Computed values

formula  space group  functional  volume [Å³ per atom]
SnCu₂Ca₂  #15  MACE-MPA-0 (machine-learned potential)  22.4
Al₆Ga₄P₂Sb₃As₅  #5  HSE06  24.1
InKSbH  #160  HSE06  29.4
AlTe  C2/m  HSE06+D3(BJ)  29.5